At the RPBE on rescaled rev-vdW-DF2 geometries level, Pt-substituted TaSi2(10-12) (Si-terminated, one Si → Pt, site depth 0.4 Å) (remark: the same calculation in rev-vdW-DF2 missed its lab check on pure metals) shows a substitution energy E_sub (Pt on the Si site, elemental solid reference states) of 0.22 eV and a segregation energy ΔE_seg referenced to a like site 4.2 Å beneath the surface (negative values favour this site) of -0.64 eV.